Computed values

formula, space group, case, functional, remark, result
Cr2WMoN4, "P3m1, no. 156", under biaxial strain of -2.4% in the (0001) plane, PET-OMat-S (machine-learned potential), -, E_strain 21.82 meV/atom; average in-plane stress (tensile positive) -16.64 GPa
ordered Ge1.5Si1.5N4, "C2, no. 5", -0.5% axial strain in the [100] direction, PET-MAD-S 1.6 (machine-learned potential), -, E_strain 0.284 meV/atom; stress along the uniaxial loading direction (positive for tension) -1.765 GPa
AgCu5Sn2, "Pmm2, no. 25", "+1.6% biaxial strain in (001), no Poisson relaxation", PET-OMAD-S (machine-learned potential), -, E_strain 5.397 meV/atom; average in-plane stress (tensile positive) 3.541 GPa
ordered CdSe0.25Te0.75, "R3m, no. 160", under biaxial strain of +3% in the (10-10) plane, bond-order (force field), -, E_strain 11.77 meV/atom; average in-plane stress (tensile positive) 1.921 GPa
Mg7PbSe6Te2, Amm2, +1.2% uniaxial strain along [001], PET-MAD-S 1.6 (machine-learned potential), -, E_strain 0.350 meV/atom; stress along the uniaxial loading direction (positive for tension) 0.307 GPa
NaNO2, Imm2, -1.2% biaxial strain in the (100) plane, DFT (LDA), -, E_strain 0.966 meV/atom; average in-plane stress (tensile positive) -0.991 GPa
CdZn2S2Se, "I-4m2, no. 119", +1% axial strain in the [100] direction, Stillinger-Weber (force field), -, E_strain 0.676 meV/atom; stress along the uniaxial loading direction (positive for tension) 0.966 GPa
CdSnO3, "C2/m, no. 12", under biaxial strain of -3% in the (001) plane, DFT (PBE), -, E_strain 12.20 meV/atom; average in-plane stress (tensile positive) -4.464 GPa
Hf2TiVO8, "Cm, no. 8", under biaxial strain of +2% in the (100) plane, SevenNet-0 (machine-learned potential), -, E_strain 7.160 meV/atom; average in-plane stress (tensile positive) 4.240 GPa
SiGe, Imm2, +2% biaxial strain in the (001) plane, SevenNet-0 (machine-learned potential), -, E_strain 6.747 meV/atom; average in-plane stress (tensile positive) 2.430 GPa
Bi2Te2Se, R3m, +0.8% uniaxial strain along [1-100], GFN1-xTB (tight binding), -, E_strain 0.172 meV/atom; stress along the uniaxial loading direction (positive for tension) 0.220 GPa
MnNi, Amm2, +3% uniaxial strain along [010], PET-OMat-S (machine-learned potential), -, E_strain 3.930 meV/atom; stress along the uniaxial loading direction (positive for tension) 3.411 GPa
Ti2NbCo9, "Cmmm, no. 65", +2.4% axial strain in the [100] direction, PET-MAD-S 1.6 (machine-learned potential), -, E_strain 5.990 meV/atom; stress along the uniaxial loading direction (positive for tension) 6.837 GPa
CuGaAsBr, "I212121, no. 24", "uniaxially strained by -2.25% along [100], zero transverse strain", PET-OMAD-S+D3(BJ) (machine-learned potential), -, E_strain 2.518 meV/atom; stress along the uniaxial loading direction (positive for tension) -1.660 GPa
WMoS2Te2, -, "2D slab, in-plane εxx = εyy = +1%", Stillinger-Weber (force field), -, E_strain 2.243 meV/atom; avg. in-plane σ2D (tension > 0) 1.074 N/m
Ruddlesden-Popper Ba2SnO4, "I4/mmm, no. 139", "+3% biaxial strain in (001), no Poisson relaxation", rigid-ion Morse (force field), -, E_strain 20.45 meV/atom; average in-plane stress (tensile positive) 6.117 GPa
ordered TaAs0.5P0.5, "Imm2, no. 44", "-2.25% biaxial strain in (001), no Poisson relaxation", PET-MAD-S 1.6 (machine-learned potential), -, E_strain 23.68 meV/atom; average in-plane stress (tensile positive) -10.80 GPa
InSc2AlO6, "R3, no. 146", under biaxial strain of +1% in the (0001) plane, DFT (LDA), -, E_strain 2.705 meV/atom; average in-plane stress (tensile positive) 4.010 GPa
ZrTiN2I2, "Pmm2, no. 25", -2.4% axial strain in the [100] direction, PBE+D3(BJ), -, E_strain 6.256 meV/atom; stress along the uniaxial loading direction (positive for tension) -3.681 GPa
FeMoPBi, "P3m1, no. 156", "+2.25% shear, axes [0001] and [1-100]", SCAN, doubtful: it includes the strain energy of another functional's geometry, E_strain 2.538 meV/atom
MnP-type NiSi, -, "+1.12% shear, axes [100] and [010]", GFN1-xTB (tight binding), doubtful: it relaxed to a cell whose proportions differ from the given one's by over 8%, E_strain 0.174 meV/atom; tangential stress 0.416 GPa
Pb4S2SeTe, "R3m, no. 160", under biaxial strain of -1% in the (0001) plane, MACE-MPA-0 (machine-learned potential), -, E_strain 1.123 meV/atom; average in-plane stress (tensile positive) -0.602 GPa
wurtzite InSb, -, +0.8% axial strain in the [1-100] direction, PBE+D3, -, E_strain 0.348 meV/atom; stress along the uniaxial loading direction (positive for tension) 0.412 GPa
CoPtNi2Si4, P21/m, +1.6% biaxial strain in the (001) plane, SevenNet-0 (machine-learned potential), -, E_strain 3.646 meV/atom; average in-plane stress (tensile positive) 2.809 GPa
Pb3O4, "P42/mbc, no. 135", +1% axial strain in the [100] direction, PET-OMAD-S (machine-learned potential), -, E_strain 0.070 meV/atom; stress along the uniaxial loading direction (positive for tension) 0.192 GPa
CoNiCu, "Imm2, no. 44", "+3.6% shear, axes [010] and [100]", EAM (force field), -, E_strain 4.837 meV/atom; tangential stress 3.807 GPa
Pb2P2O7, P21/c, +4.5% biaxial strain in the (001) plane, MACE-MPA-0 (machine-learned potential), -, E_strain 9.437 meV/atom; average in-plane stress (tensile positive) 1.732 GPa
ordered In0.25Al0.75Sb, "Pmm2, no. 25", "-2.25% biaxial strain in (100), no Poisson relaxation", PBE+D3(BJ), -, E_strain 12.32 meV/atom; average in-plane stress (tensile positive) -2.996 GPa
WN, P63mc, +1% uniaxial strain along [0001], PET-OMat-S (machine-learned potential), doubtful, E_strain 1.798 meV/atom; stress along the uniaxial loading direction (positive for tension) 5.572 GPa
ordered Sn0.375Si0.625, "P-43m, no. 215", +2.4% axial strain in the [111] direction, DFT (PBEsol), -, E_strain 5.512 meV/atom; stress along the uniaxial loading direction (positive for tension) 2.919 GPa
Ta3Al5, Pmmm, "+2.4% biaxial strain in the (010) plane, other dimensions held", MACE-MPA-0 (machine-learned potential), -, E_strain 20.36 meV/atom; average in-plane stress (tensile positive) 7.856 GPa
GaSc5N6, "P-6m2, no. 187", +3% axial strain in the [0001] direction, PET-OMat-S (machine-learned potential), -, E_strain 8.025 meV/atom; stress along the uniaxial loading direction (positive for tension) 6.188 GPa